| Crystal | Symmetry | Theory | Result |
|---|---|---|---|
| Mn₂₂CoC₆ | Fm-3m, No. 225 | r2SCAN meta-GGA | Co-site V_zz -5.71 ×10²¹ V/m²; cobalt electric field gradient (EFG) asymmetry parameter 0.44; modulus of the cobalt nuclear quadrupole coupling e²Qq/h 57.9 MHz; maximum cobalt nuclear quadrupole resonance (NQR) frequency 12.2 MHz; C-site V_zz 0.67 ×10²¹ V/m²; carbon electric field gradient (EFG) asymmetry parameter 0.33 |
| KHg₂RhF₈ | P2/m, No. 10 | r2SCAN meta-GGA | K-site V_zz 1.91 ×10²¹ V/m²; potassium electric field gradient (EFG) asymmetry parameter 0.73; modulus of the potassium nuclear quadrupole coupling e²Qq/h 2.78 MHz; maximum potassium nuclear quadrupole resonance (NQR) frequency 1.51 MHz; Rh-site V_zz 6.69 ×10²¹ V/m²; rhodium electric field gradient (EFG) asymmetry parameter 0.97 |
| Zr₄GeP₂ | Cmcm, No. 63 | r2SCAN meta-GGA | Ge-site V_zz 7.68 ×10²¹ V/m²; germanium electric field gradient (EFG) asymmetry parameter 0.66; modulus of the germanium nuclear quadrupole coupling e²Qq/h 36.4 MHz; maximum germanium nuclear quadrupole resonance (NQR) frequency 5.84 MHz; P-site V_zz -1.88 ×10²¹ V/m²; phosphorus electric field gradient (EFG) asymmetry parameter 0.33 |
| YIr2P | I41/amd | r2SCAN meta-GGA | Y-site V_zz -3.81 ×10²¹ V/m²; yttrium electric field gradient (EFG) asymmetry parameter 0.67; P-site V_zz -4.43 ×10²¹ V/m²; phosphorus electric field gradient (EFG) asymmetry parameter 0.12 |
| ordered LaPt₂Sn₀.₅Ge₁.₅ | P-4m2, No. 115 | r2SCAN meta-GGA | La-site V_zz 4.90 ×10²¹ V/m²; lanthanum electric field gradient (EFG) asymmetry parameter 0.29; modulus of the lanthanum nuclear quadrupole coupling e²Qq/h 24.4 MHz; maximum lanthanum nuclear quadrupole resonance (NQR) frequency 5.18 MHz; Sn-site V_zz -14.0 ×10²¹ V/m²; tin electric field gradient (EFG) asymmetry parameter 0.00 |
| C₁₀H₁₄N₃O₈P | P-1, No. 2 | r2SCAN+rVV10 | P-site V_zz 0.30 ×10²¹ V/m²; phosphorus electric field gradient (EFG) asymmetry parameter 0.64 |
| K₃As | P6₃/mmc, No. 194 | r2SCAN+rVV10 | As-site V_zz 1.97 ×10²¹ V/m²; arsenic electric field gradient (EFG) asymmetry parameter 0.00; modulus of the arsenic nuclear quadrupole coupling e²Qq/h 14.8 MHz; maximum arsenic nuclear quadrupole resonance (NQR) frequency 7.41 MHz |
| Mg₈InSn₄ | Pm-3m, No. 221 | r2SCAN meta-GGA | Mg-site V_zz -0.69 ×10²¹ V/m²; magnesium electric field gradient (EFG) asymmetry parameter 0.00; modulus of the magnesium nuclear quadrupole coupling e²Qq/h 3.33 MHz; maximum magnesium nuclear quadrupole resonance (NQR) frequency 0.999 MHz; In-site V_zz 0.00 ×10²¹ V/m² |
| Ba₂Ag₃Sn₆ | P-62m, No. 189 | r2SCAN meta-GGA | Ba-site V_zz -0.67 ×10²¹ V/m²; barium electric field gradient (EFG) asymmetry parameter 0.00; modulus of the barium nuclear quadrupole coupling e²Qq/h 3.80 MHz; maximum barium nuclear quadrupole resonance (NQR) frequency 1.90 MHz; Ag-site V_zz 2.79 ×10²¹ V/m²; silver electric field gradient (EFG) asymmetry parameter 0.89 |
| Hf₂Pd₃Cu₄ | C2/m, No. 12 | r2SCAN meta-GGA | Hf-site V_zz 9.74 ×10²¹ V/m²; hafnium electric field gradient (EFG) asymmetry parameter 0.12; modulus of the hafnium nuclear quadrupole coupling e²Qq/h 794 MHz; maximum hafnium nuclear quadrupole resonance (NQR) frequency 170 MHz |
| Sr₂AgIn₇ | P-4m2, No. 115 | r2SCAN meta-GGA | Sr-site V_zz 1.85 ×10²¹ V/m²; strontium electric field gradient (EFG) asymmetry parameter 0.92; modulus of the strontium nuclear quadrupole coupling e²Qq/h 13.6 MHz; maximum strontium nuclear quadrupole resonance (NQR) frequency 2.11 MHz; Ag-site V_zz -4.58 ×10²¹ V/m²; silver electric field gradient (EFG) asymmetry parameter 0.00 |
| Cu₄Ge | Imma, No. 74 | r2SCAN meta-GGA | Ge-site V_zz -3.85 ×10²¹ V/m²; germanium electric field gradient (EFG) asymmetry parameter 0.89; modulus of the germanium nuclear quadrupole coupling e²Qq/h 18.2 MHz; maximum germanium nuclear quadrupole resonance (NQR) frequency 2.83 MHz |
| Sc₃Co₈In | P3m1, No. 156 | r2SCAN meta-GGA | In-site V_zz 1.56 ×10²¹ V/m²; indium electric field gradient (EFG) asymmetry parameter 0.00; modulus of the indium nuclear quadrupole coupling e²Qq/h 29.1 MHz; maximum indium nuclear quadrupole resonance (NQR) frequency 4.84 MHz |
| CoMoTeO₆ | P2₁2₁2, No. 18 | r2SCAN+U+rVV10 | Co-site V_zz -6.40 ×10²¹ V/m²; cobalt electric field gradient (EFG) asymmetry parameter 0.42; modulus of the cobalt nuclear quadrupole coupling e²Qq/h 65.0 MHz; maximum cobalt nuclear quadrupole resonance (NQR) frequency 13.7 MHz; Mo-site V_zz -8.86 ×10²¹ V/m²; molybdenum electric field gradient (EFG) asymmetry parameter 0.63 |
| Sc₄GaSnC₂ | P-6m2, No. 187 | r2SCAN meta-GGA | Ga-site V_zz -20.6 ×10²¹ V/m²; gallium electric field gradient (EFG) asymmetry parameter 0.00; modulus of the gallium nuclear quadrupole coupling e²Qq/h 85.0 MHz; maximum gallium nuclear quadrupole resonance (NQR) frequency 42.5 MHz; Sn-site V_zz -38.8 ×10²¹ V/m²; tin electric field gradient (EFG) asymmetry parameter 0.00 |
| GdWO₄Cl | C2/m, No. 12 | r2SCAN meta-GGA | Gd-site V_zz 7.50 ×10²¹ V/m²; gadolinium electric field gradient (EFG) asymmetry parameter 0.17; modulus of the gadolinium nuclear quadrupole coupling e²Qq/h 230 MHz; maximum gadolinium nuclear quadrupole resonance (NQR) frequency 116 MHz; W-site V_zz 17.5 ×10²¹ V/m²; tungsten electric field gradient (EFG) asymmetry parameter 0.19 |